{"formula": "trigonal Ga1 O3 Si1", "sg": "P3̄1m", "xc": "DD-RSH-CAM", "calculated band gap [eV]": 7.13}
{"formula": "rhombohedral Al4 As1 N1 Sb2", "sg": "R3m", "xc": "HSE06 hybrid DFT", "density of states within about 0.2 eV of the Fermi energy [states/eV per atom]": 0.073}
{"formula": "trigonal Al1 C1 Nb1 Ti1", "sg": "P3̄m1", "xc": "r2SCAN meta-GGA", "resistivity ρ at 300 K [μΩ-cm]": 20.2, "expt.": "Al1 C1 Nb1 Ti1 (P63/mmc): resistivity = 78 μΩ cm (300 K)"}
{"formula": "cubic Mg1 O4 Ti2", "sg": "Fd3̄m", "case": "+3% isotropic strain within the (110) plane", "xc": "DFT (PBEsol)", "remark": "without LO-TO splitting", "highest optical phonon frequency at Γ [cm-1]": 620}
{"formula": "orthorhombic Co1 Ti1 Zn1", "sg": "Cmcm", "case": "keeping the ZrCoZn lattice", "xc": "HSE06 hybrid DFT", "lowest optical phonon frequency at Γ (imaginary shown as negative) [cm-1]": 57.70}
{"formula": "tetragonal Ag1 Ba2 Cu1 F2 Te2", "sg": "P4̄m2", "xc": "r²SCAN+D3(BJ)-ATM", "calculated band gap [eV]": 1.76}
{"formula": "orthorhombic Mn1 Mo1 Nb1 W1", "sg": "Imm2", "xc": "SevenNet-0 (machine-learned potential)", "cell volume per atom [A^3/atom]": 15.4}
{"formula": "alpha′-Ag3In", "sg": "Pm-3m", "case": "+1.8% shear strain between [110] and [001]", "xc": "DFT-LDA", "remark": "without LO-TO splitting", "highest optical phonon frequency at Γ [cm-1]": 166}
{"formula": "tetragonal Mg1 Rh1 Zr2", "sg": "P4mm", "case": "under 4.5 GPa", "xc": "HISS", "density of states within about 0.2 eV of the Fermi energy [states/eV per atom]": 0.364, "mean Fermi velocity ⟨vF⟩ [10⁵ m/s]": 4.966}
{"formula": "monoclinic Cu1 La3 O6", "sg": "P2/m", "xc": "DFT (PBEsol)", "remark": "doubtful", "effective mass of electrons [mₑ]": 2.46}
{"formula": "orthorhombic Se1 Te1 Zr2", "sg": "Imma", "xc": "rVV10", "density of states within about 0.4 eV of the Fermi energy [states/eV per atom]": 0.655, "maximum phonon frequency at Γ (simulation cell) [cm-1]": 207.8, "excess enthalpy over a mechanical mixture of P4/nmm ZrTe and P4/nmm ZrSe [meV atom⁻¹]": 18.30}
{"formula": "TaNbTi2C3", "sg": "R3m", "xc": "WC", "remark": "doubtful: it includes the strain energy of another functional's geometry", "formation energy from the elements [eV atom⁻¹]": -0.78}
{"formula": "tetragonal Rh2 Ru1 Ti1", "sg": "P4/mmm", "case": "keeping the TiRuNi₂ lattice", "xc": "DFT-LDA", "density of states within about 0.2 eV of the Fermi energy [states/eV per atom]": 0.937, "mean Fermi velocity ⟨vF⟩ [10⁵ m/s]": 4.469}
{"formula": "monoclinic As1 Br3 Zn3", "sg": "Pm", "xc": "DFT (PBEsol)", "cell volume per atom [A^3/atom]": 26.9}
{"formula": "cubic Ba2 Bi1 Ga1 O6", "sg": "Fm3̄m", "xc": "HSE06 hybrid DFT", "effective mass of electrons [mₑ]": 0.11}
{"formula": "monoclinic Ga3 In3 P4 Sb2", "sg": "Cm", "xc": "HSE06 hybrid DFT", "calculated band gap [eV]": 0.73}